Simulation summary

| Formula | Space group | Case | Method | Remark | Electron band mass [m_e] |
|---|---|---|---|---|---|
| Cd4HgS3Se2 | Imm2 | - | PBEsol | - | 0.05 |
| BrCaO | C2/m | two-dimensional (2D) nanosheet, 1 ML | HSE06+D3 | doubtful | 0.83 |
| CuGaSTe | Cc | - | mBJ | - | 0.18 |
| Br2Cl4Rb2Zr | I4/m | - | r2SCAN | doubtful | 2.10 |
| AuSbS2 | P-1 | - | r2SCAN+SOC | doubtful | 0.39 |
| AgCl5FFrSn | P1 | - | HISS | - | 0.73 |
| GaHRbSb | P3m1 | - | LDA | - | 0.04 |
| Ba4Na4SeS3F4 | I4mm | - | r2SCAN | - | 0.41 |
| Ge2Li4O3S3 | P1 | - | r2SCAN | - | 0.43 |
| Ba3Lu4O9 | R32 | - | BEEF-vdW | - | 0.52 |
| Sb4SiS8 | F-43m | - | MS2 | - | 0.35 |
| HgPb5Se6 | C2/m | - | r2SCAN | - | 0.18 |